Computed values

[PBEsol] ScIn₂AlO₆ (space group R3, #146), under biaxial strain of +1.2% in the (0001) plane: cell length a = 5.339 Å, c lattice constant = 13.91 Å, calculated density = 5.769 g/cc, average nearest-neighbor distance ⟨d_NN⟩ = 2.001 Å, min. In–1NN distance = 2.112 Å, longest center-to-vertex distance in the In coordination polyhedron = 2.286 Å
[GFN1-xTB (tight binding)] TaMo3S8 (space group Imm2), -1% uniaxial strain along [001]: electronic DOS in a window of about ±0.4 eV centered on the Fermi energy = 0.296 states/eV per atom, E(ε) − E(0) = 0.821 meV/atom, uniaxial tensile stress (negative in compression) = -1.492 GPa